Computed values

| crystal | system | theory | remark | ΔW_sep per solute atom (Rice-Wang), as-cleaved solute site, negative for embrittlement [eV] | work of separation with solute minus that without, per area (solute not moved to another surface site after cleavage) [J/m²] |
|---|---|---|---|---|---|
| Ru at the Ir Σ3 (111)[1-10] symmetric tilt GB (fcc) | one solute atom per 0.77 nm² | r²SCAN | only its sign was checked against measurements | 0.32 | 0.07 |